Simulation summary

With r²SCAN+rVV10+SOC, we obtain for BaCu2InS4 in I-42m (remark: doubtful: the average over energy may be far from the value at the Fermi level itself, and can even change the other way) a density of electronic states g(E) within roughly 0.4 eV on either side of the Fermi level of 0.344 states/eV per atom. Calculations on MgRh4Zn3 in R-3m with DFT (r2SCAN) yield a density of electronic states g(E) within roughly 0.4 eV on either side of the Fermi level of 0.748 states/eV per atom. Calculations on the Si_Al defect in LaAlGe in P63/mmc (1 out of 12) with hybrid DFT (HSE06) yield a density of electronic states g(E) within roughly 0.4 eV on either side of the Fermi level of 0.340 states/eV per atom. Calculations on the Hf_V defect in Nb6VAl in Pm-3 (1 out of 4) with r²SCAN-L yield a density of electronic states g(E) within roughly 0.4 eV on either side of the Fermi level of 1.082 states/eV per atom.